Simulation summary

| Compound | Symmetry | System | Functional | Remark | Mean in-plane tensile surface stress [N/m] |
|---|---|---|---|---|---|
| MoRh2O6(110) surface | P4_2/mnm | top layer 3 O, then Rh4Mo2O6 | DFT-r2SCAN | - | 0.3 |
| In2GaAs3 | I-4m2 | (001) surface, ending in half a plane of Ga over As | r2SCAN+rVV10 | - | -0.1 |
| orthorhombic perovskite NbEuO3(110) surface | - | top layer half a layer of Nb, then O | DFT-r2SCAN | - | 1.1 |
| BaCa4Cu2N4 | P4/ncc | (001) surface, ending in 4 Ca over 4 N | DFT-r2SCAN | - | 1.8 |
| BaTa2V2O11 | R-3m | (10-14) surface, ending in half a plane of Ta2O6 over V | DFT-r2SCAN | - | -0.6 |
| CaAg2 | Imma | (011) surface, ending in CaAg over Ag | DFT-r2SCAN | - | 0.2 |
| NiAl3 (nickel trialuminide) | Pnma | (110) slab, top layer NiAl, then 2 Al | DFT-r2SCAN | - | 1.8 |
| Bi2SnLa4(001) surface | I-42d | top layer half a layer of Bi, then 2 La | r2SCAN+rVV10 | - | 0.5 |
| IrNdSi(100) surface | P2_13 | top layer Ir, then Nd | DFT-r2SCAN | - | 0.7 |
| Rh5Sr2B4(010) surface | Fmmm | top layer half a layer of Sr2Rh, then 2 B | DFT-r2SCAN | - | 0.8 |
| AlPt2Ca2(110) surface | C2/c | top layer Ca, then Pt | DFT-r2SCAN | - | 1.0 |
| RuVAs(110) surface | F-43m | top layer RuVAs, then RuVAs | DFT-r2SCAN | - | 2.7 |
| BaP4Te2 | Pnma | (100) surface, ending in Te over Ba | r2SCAN+rVV10 | - | 0.4 |
| Sr3(AsO4)2 (tristrontium diarsenate) | R-3m | (0001) slab, top layer Sr, then 3 O | DFT-r2SCAN | - | 0.0 |
| milotaite (PdSbSe) | - | (100) slab, top layer SbSe, then 2 Pd | DFT-r2SCAN | - | 1.7 |
| Bi12YO20(110) surface | I23 | top layer Bi, then 2 O | DFT-r2SCAN | - | -0.6 |
| ordered NiGe0.125Si0.875(001) surface | P-1 | top layer Ni4GeSi3, then Ni4Si4 | DFT-r2SCAN | - | 0.1 |
| SnGaPdIrSr(100) surface | P4/nmm | top layer SnGaPdIrSr, then SnGaPdIrSr | DFT-r2SCAN | - | 1.6 |
| Bi10Ca11(001) surface | I4/mmm | top layer half a layer of Bi, then 4 Ca | r2SCAN+rVV10 | - | 0.1 |
| BeLiP(001) surface | P4/nmm | top layer Li, then P | DFT-r2SCAN | - | 0.6 |
| C5H3ClCuNS(10-1) surface | P2_1/c | top layer H, then SCl, H and C | r2SCAN+rVV10 | - | 0.0 |
| Ti2Tb2O5S2(001) surface | I4/mmm | top layer S, then Tb | DFT-r2SCAN | 4f levels left out | 1.8 |
| Nb3Si(100) surface | I-4 | top layer Nb, then Si | DFT-r2SCAN | - | 3.1 |
| Fe2DyGe2(103) surface | I4/mmm | top layer Fe, then Ge | DFT-r2SCAN | - | 0.8 |
| Ga2Ir2La(001) surface | I4/mmm | top layer half a layer of La, then Ga | DFT-r2SCAN | - | 0.5 |
| LaGe5(103) surface | Immm | top layer LaGe5, then LaGe5 | DFT-r2SCAN | - | 1.1 |
| K2S2O8 (potassium peroxodisulfate) | P-1 | (001) slab, top layer O, then O and K | DFT-r2SCAN | - | 0.3 |
| AlSr2GeP(10-1) surface | P2_1/m | top layer Ge, then Sr | r2SCAN+rVV10 | - | -1.1 |
| orthorhombic RuMoP(001) surface | - | top layer Mo, then P | DFT-r2SCAN | - | 0.4 |
| NiMo3B3(130) surface | Cmcm | top layer 2 B, then Mo2B | DFT-r2SCAN | - | 3.8 |
| Zn2PtMg3Y3(10-10) surface | P-62m | top layer Y, then Zn | DFT-r2SCAN | - | 0.1 |
| Sr4As2Te | Fd-3m | (111) surface, ending in half a plane of As over Te | r2SCAN+rVV10 | - | -0.1 |